Simulation summary

## Pca2₁ HfO2 with 12.5% Al on cation sites, compensated by vacancies on 3.12% of O sites, on a (111) polar-phase template at 0% epitaxial strain, in its own energetically favored orientation, one Hf28Al4O62 quasirandom configuration
PBEsol results
remark: not checked against measurements; a more distorted form of the stress-free polar phase is lower
energy difference from the polar Pca2_1 film, E − E_film(Pca2_1): 0.0 meV per formula unit